[MACE-MPA-0 (machine-learned potential)] Ti3InO [Cmmm]: lowest optical phonon at the zone centre (negative if imaginary) = 41.28 cm⁻¹
[DFT (r2SCAN)] HfVAl2 [I4/mmm]: volume = 16.4 Å³/atom
[LDA+U+SOC] PrNiB2 [Amm2], on the lattice of PrNiC2: density of states within about 0.2 eV of the Fermi level = 0.866 states/eV per atom, largest spin moment on one atom = 1.797 μB, largest orbital moment on one atom, in size = 2.734 μB
[AM05] NiGe2 [Fm-3m]: volume = 15.2 Å³/atom
[PET-OMat-S (machine-learned potential)] HfNbAg [P4/nmm] (remark: without LO-TO splitting): top optical phonon = 216 cm-1
[HSE12] YPd7 [Fm-3m] (remark: without LO-TO splitting): top optical phonon = 200 cm-1
[DFT (r2SCAN)] Ba2Lu2O5 [P4/mmm], at 12 GPa: lattice constant a = 4.221 Å, lattice constant c = 7.861 Å, density = 8.355 g/cm³, mean distance to the nearest neighbour = 2.242 Å, shortest distance from Ba to its first shell of neighbours = 2.686 Å, longest distance from Ba to its first shell of neighbours = 3.098 Å
[DFT (r2SCAN)] MgGa2Se4 [P-42m]: bulk modulus = 44 GPa
[hybrid DFT (HSE06)] InScCu2O2Te2 [P4mm], at 5 GPa: lowest optical phonon at the zone centre (negative if imaginary) = 47.42 cm⁻¹
[DFT (r2SCAN)] Ag2GaInO4 [P-3m1]: calculated smallest direct gap = 1.696 eV
[DFT (r2SCAN)] Sc3HfZr2Ir6 [C2/m]: density of states within about 0.4 eV of the Fermi level = 0.519 states/eV per atom, highest zone-centre vibration of the computed cell = 274.1 cm⁻¹, energy of mixing from ScHfIr2 and ScZrIr2 in the Cmmm structure = 0.332 meV/atom
[DFT-PBEsol] FePtNi2N [P4/mmm] (remark: not the ground state): elastic constant C33 = 387.8 GPa, elastic constant C44 = 81.69 GPa, highest zone-centre vibration of the computed cell = 645.0 cm⁻¹, largest spin moment on one atom = 2.477 μB, Poisson's ratio (Hill average) = 0.347, longitudinal speed of sound in a polycrystal = 5.544 km/s
[optB88-vdW] CsKH2S2 [Pm], +1% (100) biaxial strain: volume = 27.1 Å³/atom
[DFT (r2SCAN)] SrLaAu2P2 [P-3m1], -3.6% uniaxial strain along [11-20], other dimensions held: mean distance to the nearest neighbour = 2.688 Å, shortest distance from La to its first shell of neighbours = 3.166 Å, longest distance from La to its first shell of neighbours = 3.292 Å
[hybrid DFT (HSE06)] Ba2SrO3 [Immm]: calculated smallest direct gap = 3.541 eV
[DFT-PBEsol] Ag2CuPS4 [I-4]: lowest optical phonon at the zone centre (negative if imaginary) = 18.47 cm⁻¹
[DFT (r2SCAN)] VInSbF6 [P3], +2% (0001) biaxial strain: net moment = 0.33 μB/atom
[DFT-PBEsol] Sc4S2TeSeH4 [C2/m]: volume = 13.5 Å³/atom
[PBEsol+DMFT] Nb2PtAu [P4/mmm]: largest lasting moment of a d shell in the paramagnet = 0.101 μB, largest instantaneous moment of a d shell = 1.738 μB, mass enhancement of the quasiparticles = 1.094
[OFR2] Na2Bi2O2SSe [P4mm], under uniaxial strain of +0.75% in the [001] direction: volume = 18.9 Å³/atom
[DFT-PBEsol] ordered Sn0.25Ge0.75 [Imm2]: highest zone-centre vibration of the computed cell = 259.3 cm⁻¹
[DFT-PBEsol] TeO3 [P6322]: lowest optical phonon at the zone centre (negative if imaginary) = 185.9 cm⁻¹, mean lattice thermal conductivity at 300 K = 33.62 W/(m K), lattice thermal conductivity across the c axis at 300 K = 23.75 W/(m K), lattice thermal conductivity along the c axis at 300 K = 53.35 W/(m K), mean lattice thermal conductivity at 300 K with a single isotope of each element = 34.82 W/(m K)
[DFT (LDA)] GaPS2Se2 [C2]: mean electron mass = 0.59 m_e
[DFT (r2SCAN)] CsN3 [P4/mmm]: density = 3.185 g/cm³, mean distance to the nearest neighbour = 1.708 Å, lattice constant a = 3.999 Å, lattice constant c = 5.703 Å, mean distance from the Cs site to its 8 nearest neighbours = 3.283 Å; vs measured: CsN3 (I4/mcm): density = 3.5 g/cm³ (approximate)